First-principles data

Within PET-OMat-S+D3(BJ) (machine-learned potential), In2Y2Se3S3 (Cm, No. 8) is found to have a formation energy from the elements of -1.30 eV per atom.
HfPtSi (F-43m) was studied in PBEsol, where its formation energy from the elements equals -1.05 eV per atom.
Within HSE06, Cd3MnO4 (Pmmm, No. 47) (remark: not the ground state) is found to have a formation energy from the elements of -1.23 eV per atom.
Within MACE-MPA-0 (machine-learned potential), Ge2HfO4 (P42/mbc, No. 135) is found to have a formation energy from the elements of -2.23 eV per atom.
Within HSE06, Sn3AuBa (I4mm, No. 107) is found to have a formation energy from the elements of -0.54 eV per atom.
AlNiGe (F-43m, No. 216) was studied in LAK, where its formation energy from the elements equals -0.32 eV per atom.
In2GaZnAu4Sr2 (C222, No. 21) was studied in SOGGA, where its formation energy from the elements equals -0.49 eV per atom.
PbSnSeTe (Pmm2, No. 25) was studied in HSE06, where its formation energy from the elements equals -0.41 eV per atom.
Zr3NiO (Cmcm) was studied in PBEsol, where its formation energy from the elements equals -1.38 eV per atom.
Within HSE06, Sn2HfSr2BaO9 (P3m1, No. 156) is found to have a formation energy from the elements of -2.65 eV per atom.
Al3Au5CoZr3 (Imm2, No. 44) was studied in PET-OMat-S (machine-learned potential), where its formation energy from the elements equals -0.55 eV per atom.
Within PBEsol, CuLaSb (P63/mmc, No. 194) is found to have a formation energy from the elements of -0.80 eV per atom.
La2Ag2SiGa (P3m1, No. 156) was studied in optB88-vdW (remark: doubtful: it includes the strain energy of another functional's geometry), where its formation energy from the elements equals -0.47 eV per atom.
Within vdW-DF-C09, ordered Mg0.75Hg0.25Se (P-43m, No. 215) (remark: doubtful: it includes the strain energy of another functional's geometry) is found to have a formation energy from the elements of -1.01 eV per atom.
PtLaGe2As (I4mm, No. 107) was studied in HSE06, where its formation energy from the elements equals -0.81 eV per atom.
Within PET-OMat-S (machine-learned potential), Pb3Rh4Y4Si (I4mm, No. 107) is found to have a formation energy from the elements of -0.64 eV per atom.